DFT results

rhombohedral MgVO2 (R-3m, rhombohedral), temperature: 300 by r²SCAN+U (remark: without scattering by spins) → maximum directional κ_L at room temperature from the r2SCAN+U phonon Boltzmann transport equation 32.50 W/(m K), average κ_L at room temperature without isotope scattering (r2SCAN+U, phonon BTE) 32.63 W/(m K), lattice thermal conductivity along the a axis at room temperature from the Boltzmann transport equation with r2SCAN+U 29.95 W/(m K), κ_lat,b (300 K, BTE, r²SCAN+U) 29.95 W/(m K), κ_L along c at room temperature (r2SCAN+U, phonon BTE) 32.50 W/(m K)